The 96 O atoms in amorphous InGaZnO4 of low density (5.24 g/cm³) (defect-free, quenched sample 8) was studied in r²SCAN (remark: not checked against measurements; a learned potential made the glass), where its standard deviation of the initial-state O 1s core-level shift across atoms equals 0.33 eV, its lowest initial-state O 1s core-level shift (CLS) with respect to the mean binding energy equals -0.94 eV and its maximum initial-state O 1s binding-energy shift relative to the mean over these atoms equals 0.76 eV.

The 96 O atoms in amorphous mixed oxide of indium, gallium and zinc in the atomic proportions 4:2:3 (quenched sample no. 6, free of defects) was studied in r²SCAN (remark: not checked against measurements; a learned potential made the glass), where its standard deviation of the initial-state O 1s core-level shift across atoms equals 0.34 eV, its lowest initial-state O 1s core-level shift (CLS) with respect to the mean binding energy equals -0.94 eV and its maximum initial-state O 1s binding-energy shift relative to the mean over these atoms equals 0.78 eV.